| compound | space group | case | method | remark | phonon thermal conductivity at 200 K [W/(m K)] | phonon thermal conductivity at 400 K [W/(m K)] | phonon thermal conductivity at 600 K [W/(m K)] |
|---|---|---|---|---|---|---|---|
| Ge | - | substitutional S impurity, charge +2, no free-carrier scattering, 1e20 defects/cm³ | PBEsol (partly with r2SCAN force constants) + T-matrix and Boltzmann transport | the same calculation in r2SCAN missed its lab check on dopants that give free carriers; from a small supercell, whose images affect the defect strongly; the host's gap nearly or wholly closes in this functional; the force constants are rough; sensitive to a small gap between the defect's levels | 58.7 | 30.0 | 19.7 |
| β-Si3N4 | - | Si-site Bi, charge -1, Bi relaxed off the site, like an interstitial beside a vacancy, no free-carrier scattering, 1e20 defects/cm³, averaged over directions | HSE06 (partly with r2SCAN force constants) + T-matrix and Boltzmann transport | the same calculation in r2SCAN missed its lab check on dopants that give free carriers; the defect's scattering is probably a little low; this method makes the pure crystal's conductivity far too high | 60.3 | 44.1 | 35.2 |
| InN | - | In-site W, charge +3, no free-carrier scattering, 1e20 defects/cm³, averaged over directions | PBEsol (partly with r2SCAN force constants) + T-matrix and Boltzmann transport | the same calculation in r2SCAN missed its lab check on dopants that give free carriers; the defect's scattering is probably a little low; from a small supercell, whose images affect the defect strongly; the host's gap nearly or wholly closes in this functional | 69.4 | 38.3 | 27.1 |
| C | Fd-3m | interstitial Ar, neutral, 1e20 defects/cm³ | PBEsol (partly with r2SCAN force constants) + T-matrix and Boltzmann transport | the same calculation in r2SCAN missed its lab check; from a small supercell, whose images affect the defect strongly | 1150 | 474 | 388 |
| corundum-type Ga2O3 | - | Al interstitial, charge +3, no free-carrier scattering, 1e20 defects/cm³, averaged over directions | HSE06 (partly with r2SCAN force constants) + T-matrix and Boltzmann transport | the same calculation in r2SCAN missed its lab check on dopants that give free carriers; the defect's scattering is probably a little low | 16.0 | 8.51 | 6.01 |
| GaN | - | Fe interstitial, charge +2, 4 unpaired electrons, no free-carrier scattering, 1e20 defects/cm³, averaged over directions | PBEsol (partly with r2SCAN force constants) + T-matrix and Boltzmann transport | the same calculation in r2SCAN missed its lab check on dopants that give free carriers; the defect's scattering is probably a little low; leaves out scattering by the defect's spin or reorientation | 132 | 70.7 | 51.2 |